Computed values

* single Ag adatom on Cu(110) with both in-plane lattice constants reduced by 1.5%: r2SCAN+rVV10 nearest-neighbour distance to Cu at the saddle point for the most facile hop 2.45 Å, height above the topmost atom of the clean surface at the saddle point of the lowest-barrier hop 1.42 Å, QTAIM (Bader) charge at the saddle point of the lowest-barrier hop -0.02 e, magnitude of the Hirshfeld atomic spin population N↑ − N↓ of the adatom at the easiest hop's saddle point 0.00 μB